| Formula | System | Method | Remark | Result |
|---|---|---|---|---|
| amorphous InGaZnO4 of low density (5.53 g/cm³) | In atom (bonded to 5 O at 2.07 to 2.16 Å), defect-free, quenched sample 4 | DFT-r2SCAN | such values missed their lab check, which had only other elements; a learned potential made the glass | QCC C_Q for In-115 260 MHz; electric field gradient asymmetry parameter 0.46 |
| Si substitution for Cu at the (112)[1-10] symmetric tilt GB in CuAl<sub>2</sub> (θ phase) | solute swapped for a Cu atom 1.5 Å from the plane of the boundary, one per 0.83 nm² of boundary area | DFT-r2SCAN | not checked against measurements | E<sub>seg</sub> relative to a substitutional site in bulk CuAl<sub>2</sub> (negative if bound) 0.30 eV |
| Cu3 cluster adsorbed on clean InP(110) | most favorable lying-down configuration | r²SCAN+rVV10 | may include a change of the surface itself; an atom lies within the surface; the flat form isn't level | minimum Cu-Cu interatomic distance in the cluster 2.36 Å; nearest-neighbor distance to a surface P atom 2.19 Å; cluster charge by Bader (QTAIM) partitioning 0.37 e; μ<sub>spin</sub>(cluster), Hirshfeld 0.0 μ_B; binding energy of the cluster to the surface, relative to the free cluster in the same frozen geometry (positive if bound) 6.35 eV |
| reaction [Hg(H<sub>2</sub>O)<sub>6</sub>]²⁺ + NH<sub>3</sub> ⇌ [Hg(NH<sub>3</sub>)(H<sub>2</sub>O)<sub>5</sub>]²⁺ + H<sub>2</sub>O in aqueous solution | - | ωB97M-V/SMD//B3LYP-D4 with no outer waters | this method missed its lab check; the method's mean absolute error on like measurements is 8.1 log units | log K for binding at 25 °C 10.2; standard Gibbs free energy change for the reaction at 25 °C -58.3 kJ/mol |